Calculated properties

[r²SCAN+rVV10] BaN3Re [Cmcm], in the BaMnN3 lattice: calculated band gap = 0.0 eV
[LDA] Br3Ca3P [Pm-3m], -1% uniaxial strain parallel to [001]: lowest optical phonon at the zone centre (negative if imaginary) = 33.48 cm⁻¹
[rev-vdW-DF2] CrHf2In [P4/mmm], +1.6% uniaxial strain parallel to [100]: calculated band gap = 0.0 eV
[rSCAN] CaIn5Zn [P4/mmm]: density of states within about 0.2 eV of the Fermi level = 0.378 states/eV per atom
[HSE] NbAg2Cu [P4/mmm] (remark: without LO-TO splitting): top optical phonon = 188 cm⁻¹
[HSE] Ag2SSeSnTe [Cc]: volume = 29 Å³ per atom
[HSE12] Cu2NiRh [Fm-3m], in the RhNiZn2 lattice: density of states within about 0.2 eV of the Fermi level = 0.346 states/eV per atom, spin polarisation near the Fermi level = -43.66 %, largest spin moment on one atom = 1.577 μB
[BLYP] Mn7S3Te4 [Imm2], in the Zn7S3Te4 lattice: net moment = 2.3 μB per atom
[r²SCAN+D3(BJ)] tristrontium silicate (Sr3SiO5) [I4/mcm]: calculated band gap = 4.7 eV
[GGA-PBEsol] AuLiO4Sr2 [P4/mmm]: calculated band gap = 1.4 eV
[GGA-PBEsol] TiTa2C2 [Immm]: bulk modulus = 229 GPa
[GW (G₀W₀@PBEsol)] PdSnZr [F-43m], -1% equibiaxial strain in (111): calculated band gap = 0.7 eV
[PBEsol+D3(BJ)] As2OSe2 [P21] (remark: doubtful: this method may have relaxed the cell to another structure than the given one): volume = 19 Å³ per atom
[SevenNet-l3i5 (machine-learned potential)] Au2In3Sc2Zn [P-4m2] (remark: without LO-TO splitting): top optical phonon = 173 cm⁻¹
[HSE] As2BIn3N2 [Cm]: volume = 18 Å³ per atom
[rVV10] TeAsCl [P63mc]: volume = 28 Å³ per atom